formula	space group	system	functional	hole mass (harmonic mean over directions) [m_e]
InScS3	P21/m	two-dimensional (2D) nanosheet, 1-layer-thick film	r²SCAN+D3(BJ)	0.462
PdPtS4	C2/m	-	DFT-LDA	1.669
AlGa2BAs4	R3m	-	r2SCAN meta-GGA	0.143
In3PAs2	Imm2	-	r2SCAN meta-GGA	0.077